Compound, Case, Theory, Remark, "H-O ICOHP (avg.), added H attached to 1 O [eV]", "⟨ICOBI⟩(H–O), added H, CN_O = 1"
initially adsorbate-free monoclinic WO3(001) after uptake of 2.8 HBr per nm², 1.08 nm^2 surface supercell, r2SCAN+rVV10, from a provisional projection, -8.82, 0.71
pristine rutile GeO2(110) after adsorption of 2.8 HF/nm², 1.07 nm^2 surface supercell, r2SCAN+rVV10, from a provisional projection; sensitive to the slab's thickness, -9.10, 0.75
restructured bare (001) surface of monoclinic ZrO2 following uptake of 8.4 HCl per nm², 1.07 nm^2 surface supercell, r2SCAN+rVV10, "a rebuilt layer, which a real surface needn't reach; from a provisional projection", -9.10, 0.73
"hexagonal La2O3(0001), originally bare, with an adsorbed HCl density of 5.8 nm⁻²", 1.20 nm^2 surface supercell, r2SCAN+rVV10, "a rebuilt layer, which a real surface needn't reach; from a provisional projection", -9.40, 0.76